Simulation summary

With RPBE, we obtain for an interstitial B atom (B_i) in Fe (No. 229) (FM state, most stable position, B 6-fold coordinated to Fe) a lowest of the three local vibrational mode energies of B (host atoms fixed) of 66 meV, an intermediate ħω of the three localized B modes in a rigid host lattice of 66 meV and a highest vibrational mode energy ħω of B (host atoms fixed) of 105 meV.